Calculated properties

When Cu₂Mg₄TiO₈ (copper magnesium titanium oxide) (I4/mmm) is calculated with r2SCAN+rVV10 (remark: the magnetic order is undecided), the total magnetic moment per atom is 0.00 μB per atom.
When NaAlSiO₄ (I-4) is calculated with r²SCAN, the total magnetic moment per atom is 0.00 μB per atom.